Task: estimate the r2SCAN meta-GGA result for AgCu2I4 in I-4.
Answer: DOS within ~0.4 eV of E_F 0.766 states/eV per atom

Task: estimate the optB88-vdW result for Si2GeSn in R-3m.
Answer: DOS within ~0.4 eV of E_F 0.060 states/eV per atom